Computed values

r2SCAN gives a neutral H interstitial (H_i) in ZrTa2C3 (zirconium tantalum carbide) in C2/c (36-site supercell) a largest shift of a host atom of 0.178 Å.

HSE06 gives the (010) face of intermetallic Co2Pt2Cu in Imm2 (t_film = 3.6 Å) a work function of 4.63 eV.

r2SCAN predicts that a neutral Xe interstitial (Xe_i) in intermetallic Sr2PtZn7 in P-4m2 (30-atom supercell, elemental reference states) has a formation energy of 6.46 eV.

PBEsol+DMFT gives Pt2PdNi6 in P42/mnm a largest lasting moment of a d shell in the paramagnet of 0.363 μB, a largest instantaneous moment of a d shell of 1.055 μB and a mass enhancement of the quasiparticles of 2.047.

PBEsol gives a film with its surfaces parallel to the (001) planes of InVO4 (indium vanadium oxide) (with a thickness of about 7 Å) a calculated band gap of 1.59 eV.

WC predicts that the (110) face of MnFe2F8 (manganese iron fluoride) in I-42m (t_film = 10.0 Å) (remark: not the ground state; doubtful: the result may owe much to the strain of another method's geometry) has a net magnetic moment of 1.35 μB per atom.

HISS predicts that the (110) surface of CaMg4La5 in P4/mmm (8.3 Å film) (remark: doubtful: it includes the strain energy of another functional's geometry) has a surface energy of 0.79 J/m².

SCAN+rVV10 gives the (010) face of ZrMnGe (zirconium manganese germanide) in Pnma (t_film = 5.6 Å) (remark: doubtful: it includes the strain energy of another functional's geometry) a surface energy of 2.18 J/m².

HSE06 gives the (100) surface of MgHg2Te3 in Cmc21 (6.9 Å film) a calculated band gap of 2.43 eV.

vdW-DF2 predicts that the (101) surface of La2Y4Sn3O2 in I4/mmm (9.1 Å film) has a work function of 2.30 eV.

HISS predicts that W substituting for Mo in β-HfMo2O8 in C2/c (1 in 8) has a calculated widest gap near the Fermi level of 5.208 eV and a calculated gap between filled and empty levels of 5.208 eV.

MACE-MPA-0 (machine-learned potential) predicts that a two-dimensional crystal of VPtS2Se2 in C2/m (1 ML) (remark: doubtful: it includes the strain energy of another functional's geometry) has a formation energy of -0.54 eV per atom.

PET-OMat-S (machine-learned potential) gives substitutional B on the Al site (B_Al) in GaAlSb2 (gallium aluminum antimonide) in I-42d (on 1 of 10 sublattice sites) a substitution energy of 1.71 eV.

r2SCAN gives In substituting for Sn (site 5 of 6) in Sn3Ge3Si in Cm (1 in 18) a calculated gap between filled and empty levels of 0.000 eV.

MACE-MPA-0 (machine-learned potential) gives a neutral H interstitial (H_i) in intermetallic TiAl2 in Pmmn (aluminum-rich, 24 atoms/cell) a formation energy of -0.63 eV.

rev-vdW-DF2 predicts that a two-dimensional crystal of LaBr2 (lanthanum bromide) in R3m (1 ML) has a mean distance to the nearest neighbour of 3.042 Å, a height between the outermost atoms of 3.852 Å and a lattice constant a of 4.079 Å.

rMS-RPBEl gives Lu substituting for Y in YRhSb in F-43m (1 in 8) a density of states within about 0.4 eV of the Fermi level of 0.880 states/eV per atom.

r2SCAN predicts that a neutral Ag interstitial in Rb2PdAgF6 in I4/mmm (30-atom cell) has a density of states within about 0.4 eV of the Fermi level of 0.174 states/eV per atom.

BEEF-vdW gives substitutional Cu on the Si site (Cu_Si) in fluorite-type NiSi2 (on 1 of 32 sublattice sites) (remark: doubtful) a density of states within about 0.4 eV of the Fermi level of 0.292 states/eV per atom.

PBEsol gives Co2Pd3 in R-3m a transverse speed of sound in a polycrystal of 2.755 km/s and an elastic Debye temperature of 389.9 K.

vdW-DF-cx predicts that substitutional N on the O site (N_O) (next to 1 V) in CaV2O5 (calcium vanadium oxide) in Pmmn (on 1 of 20 sublattice sites) (remark: not the ground state; doubtful: it includes the strain energy of another functional's geometry) has a substitution energy of 2.77 eV.

SevenNet-0+D3(BJ) (machine-learned potential) predicts that BaSr3Zn3F14 (barium strontium zinc fluoride) in P31m has a formation energy of -3.24 eV per atom.

r²SCAN+rVV10 gives the (010) surface of Zr2NiCu in P21/m (8.3 Å film) a work function of 3.94 eV.

r2SCAN gives NaAgGa2Te4 (sodium silver gallium telluride) in I-42m a volume of 32.2 Å³ per atom.